1. La2Ni2Zn (space group Immm): MS1 electronic density of states near the Fermi level (within about 0.2 eV) 0.742 states/eV per atom
2. Ti2BN(100) surface (space group Cmcm), 7.8 Å film: GGA-PBEsol electronic density of states near the Fermi level (within about 0.2 eV) 0.540 states/eV per atom
3. ZrVTe4 (space group P2/m): rVV10 (remark: doubtful) electronic density of states near the Fermi level (within about 0.2 eV) 0.590 states/eV per atom
4. Ag4Cu, (001) film, about 9 Å thick ({111} on the underlying cubic axes): WC electronic density of states near the Fermi level (within about 0.2 eV) 0.301 states/eV per atom
5. CrTiHfN3(11-20) surface (space group P3m1), 6.1 Å film: GGA-PBEsol (remark: not the ground state) electronic density of states near the Fermi level (within about 0.2 eV) 0.548 states/eV per atom, near-E_F spin polarization 14.58 %, largest local spin magnetic moment μ_spin 1.888 μB
6. V5W2Cr(100) surface (space group I4/mmm), 4.2 Å film: HSE06 (remark: doubtful) electronic density of states near the Fermi level (within about 0.2 eV) 1.170 states/eV per atom
7. Ti5TaCo4(110) surface (space group P4/mmm), 6.3 Å film: GGA-PBEsol electronic density of states near the Fermi level (within about 0.2 eV) 0.909 states/eV per atom, near-E_F spin polarization -3.35 %, largest local spin magnetic moment μ_spin 0.172 μB
8. TaMoAs2(10-10) surface (space group P-3m1), 11.5 Å film: HSE06 electronic density of states near the Fermi level (within about 0.2 eV) 0.384 states/eV per atom
9. CaAu2Si2(100) surface (space group I4/mmm), 6.5 Å film: HSE06 (remark: doubtful) electronic density of states near the Fermi level (within about 0.2 eV) 0.234 states/eV per atom
10. Mo2VSe6 (space group Cm), two-dimensional crystal, 2 layers: LDA electronic density of states near the Fermi level (within about 0.2 eV) 0.381 states/eV per atom, near-E_F spin polarization -15.34 %, largest local spin magnetic moment μ_spin 0.686 μB
11. YScSb (space group P4/nmm): r2SCAN+SOC electronic density of states near the Fermi level (within about 0.2 eV) 0.812 states/eV per atom
12. CoPt2(001) surface (space group I4_1/amd), 5.7 Å film: HSE06 electronic density of states near the Fermi level (within about 0.2 eV) 0.584 states/eV per atom, near-E_F spin polarization -29.01 %, largest local spin magnetic moment μ_spin 2.632 μB
13. MoRu2, (0001) film, about 13 Å thick: HSE06 electronic density of states near the Fermi level (within about 0.2 eV) 0.753 states/eV per atom
14. CaYRh4Sn2(11-20) surface (space group P-6m2), 4.4 Å film: r²SCAN electronic density of states near the Fermi level (within about 0.2 eV) 0.803 states/eV per atom
15. PdAuAg (space group C2): r2SCAN+SOC electronic density of states near the Fermi level (within about 0.2 eV) 0.304 states/eV per atom
16. SrZn2As2, (100) film, about 8 Å thick (on the ordered crystal's own axes), with Sb for the outermost As: LDA electronic density of states near the Fermi level (within about 0.2 eV) 0.227 states/eV per atom